Simulation summary

ZnAl2Se4 (Imma) by DD-RSH-CAM with spin-orbit coupling => computed difference between the lowest direct and fundamental band gaps (E_dir − Eg) in DD-RSH-CAM 0.00 eV
Rb3Y2(AsO4)3 (C2/c, no. 15) by DD-RSH-CAM with spin-orbit coupling => computed difference between the lowest direct and fundamental band gaps (E_dir − Eg) in DD-RSH-CAM 0.00 eV
YScAl2O6 (Pmc21, no. 26) by DD-RSH-CAM with spin-orbit coupling => computed difference between the lowest direct and fundamental band gaps (E_dir − Eg) in DD-RSH-CAM 0.23 eV
AlPO4 (I-4) by DD-RSH-CAM => computed difference between the lowest direct and fundamental band gaps (E_dir − Eg) in DD-RSH-CAM 0.00 eV
Zn3TeS2 (P31, no. 144) by DD-RSH-CAM with spin-orbit coupling => computed difference between the lowest direct and fundamental band gaps (E_dir − Eg) in DD-RSH-CAM 0.00 eV
BaCl2 (P63/mmc, no. 194) by DD-RSH-CAM with spin-orbit coupling => computed difference between the lowest direct and fundamental band gaps (E_dir − Eg) in DD-RSH-CAM 0.08 eV
MgSe (Fm-3m) by DD-RSH-CAM with spin-orbit coupling => computed difference between the lowest direct and fundamental band gaps (E_dir − Eg) in DD-RSH-CAM 0.00 eV